Simulation summary

Ti3FeCu2Al3 (space group P-62m) / r²SCAN / formation energy from the elements: -0.29 eV per atom